Computed values

Formula; Space group; Method; Remark; Volume per atom [Å3/atom]
MgCuZnCdSe4; I-4, no. 82; HSE06 hybrid DFT; -; 24.7
Mn3HgS3Te; Pmm2; SevenNet-0 (machine-learned potential); not the ground state; 25.5
Al2STe2; I41md, no. 109; DFT (PBEsol); -; 33.7
K2MgTe2; Ibam, no. 72; PET-OMAD-S+D3(BJ) (machine-learned potential); -; 34.3